Formula & Case & Method & Remark & Passivation energy E$_{pass}$ with N$_2$ and O$_2$ molecules as atom reservoirs, negative for exothermic, at mid-gap E$_F$ of amorphous In$_3$GaZn$_2$O$_8$ [eV] \\
\hline
single oxygen vacancy flanked by 2 N that substitute for 2 O, near the interface of amorphous HfO$_2$ on amorphous In$_3$GaZn$_2$O$_8$ & in the amorphous HfO$_2$, 0.1 Å away from interface 1 & HISS & one site in one model; a lower structure may be missing; the defect moves or rebonds away from this site; an unsure charge correction; not checked against measurements & 7.24 \\